Calculated properties

Formula & Space group & Case & Functional & Result \\
\hline
Fe$_{9}$Sn(1 2 1) surface & P4/m, #83 & - & DFT-r2SCAN & surface energy per unit area 1.98 J/m2 \\
Hf2BeB3 & P-6m2 & - & DFT-r2SCAN & heat of formation -0.84 eV per atom \\
LuScO$_{3}$ (lutetium scandate) & R$\bar{3}$, #148 & (11$\bar{2}$0) surface plane & r2SCAN+rVV10 & surface energy per unit area 1.69 J/m2 \\
BiMn$_{2}$Te & P$\bar{6}$m2, #187 & - & DFT-r2SCAN & net spin moment 0.00 μB per atom \\